DFT results

DFT-HSE06 predicts that the (100) surface of Cs2TeCl4Br2 (I4/mmm) (3.8 Å thick film) has a calculated smallest valence-to-conduction band gap at the same k-point of 3.552 eV.
DFT-r2SCAN predicts that As on the Se site (next to 2 Mg and 2 Zn) in Zn3Mg3S4Se2 (Cm) (sublattice concentration 1/6) has a calculated widest band gap in the vicinity of the Fermi level of 1.519 eV and a calculated electronic gap between occupied and empty levels of 0.805 eV.